Simulation summary

Hf_i in amorphous Si₃N₄, charge +2, Fermi level at mid-gap, mean over cells' lowest sites | HSE06 on r2SCAN geometries (remark: not checked against measurements; a learned potential made the glass; the guest binds to a flaw of the glass in some cells) | E_sol (ref. free Hf atom) -5.95 eV